First-principles data

DFT (LDA) predicts that an I substitutional on Te (ITe) (site 4 of 5) in HfSeTe in Cm (1 in 10) has an electronic density of states near the Fermi level (within about 0.4 eV) of 0.279 states/eV per atom. PET-OMat-S (machine-learned potential) predicts that neutral C at an interstitial site (C_i) in CuIr3 in C2/m (36-atom cell, Ir-rich) has an energy of formation of 1.55 eV.